Simulation summary

Crystal, Case, Theory, Remark, Stable charge with the Fermi level at the VBM of amorphous InGaZnO4 [e], Stable charge with the Fermi level at the CBM of amorphous InGaZnO4 [e]
interstitial O near the interface of amorphous SiO2 on amorphous InGaZnO4, "0.4 Å into the amorphous InGaZnO4 from interface 2, bonded to 1 O + 1 Si at charge +1, bonded to 1 Si + 1 Zn at charge -2", HISS, one site in one model; shallow levels aren't counted; the defect moves or rebonds away from this site, 1, -2